Calculated properties

We ran G0W0@ωB97X-D3(BJ)//ωB97X-D3(BJ) on gaseous Zn(allyl) (name: (allyl)zinc) (remark: not checked against measurements) and found that its E_B of occupied level 7 (numbered from the HOMO, degenerate levels grouped) is 13.2 eV, its E_B of occupied level 8 (numbered from the HOMO, degenerate levels grouped) is 14.5 eV, its E_B of occupied level 9 (numbered from the HOMO, degenerate levels grouped) is 15.8 eV, its E_B of occupied level 10 (numbered from the HOMO, degenerate levels grouped) is 16.6 eV, its E_B of occupied level 11 (numbered from the HOMO, degenerate levels grouped) is 16.6 eV and its E_B of occupied level 12 (numbered from the HOMO, degenerate levels grouped) is 16.7 eV. We ran G0W0@ωB97X-D3(BJ)//ωB97X-D3(BJ) on gaseous Pd(OH)(Me-amd) (name: (N,N'-dimethylacetamidinato)(hydroxo)palladium) (remark: not checked against measurements) and found that its E_B of occupied level 7 (numbered from the HOMO, degenerate levels grouped) is 11.5 eV, its E_B of occupied level 8 (numbered from the HOMO, degenerate levels grouped) is 12.3 eV, its E_B of occupied level 9 (numbered from the HOMO, degenerate levels grouped) is 12.6 eV, its E_B of occupied level 10 (numbered from the HOMO, degenerate levels grouped) is 14.0 eV, its E_B of occupied level 11 (numbered from the HOMO, degenerate levels grouped) is 14.4 eV and its E_B of occupied level 12 (numbered from the HOMO, degenerate levels grouped) is 14.7 eV.